DFT results

With rev-vdW-DF2, we obtain for the Al(C₂H₅)₂I adsorbate on the Al/Sc-terminated Al₃Sc(111) facet (remark: an adsorbate has partly split; some starts fell apart, so it may be short-lived) a shortest Al(adsorbate)–Al(surface) bond length of 2.62 Å, a shortest Al-Sc distance (adsorbate Al, surface Sc) of 2.95 Å, a shortest C-Sc distance (adsorbate C, surface Sc) of 2.82 Å, a shortest H-Sc distance (adsorbate H, surface Sc) of 2.26 Å, a shortest I-Sc distance (adsorbate I, surface Sc) of 3.01 Å and a shortest I-Al distance (adsorbate I, surface Al) of 3.04 Å.
With rev-vdW-DF2, we obtain for Al(Me-amd)I adsorbed on Al-terminated θ-CuAl2(001) (Me-amd: N,N'-dimethylacetamidinate) a shortest Al(adsorbate)–Al(surface) bond length of 2.58 Å, a shortest N-Al distance (adsorbate N, surface Al) of 1.98 Å, a shortest C-Al distance (adsorbate C, surface Al) of 2.11 Å, a d(Al–N) in the adsorbate of 1.97 Å, a longest carbon-nitrogen bond length in the adsorbate of 1.54 Å and a d(Al–C) in the adsorbate of 2.55 Å.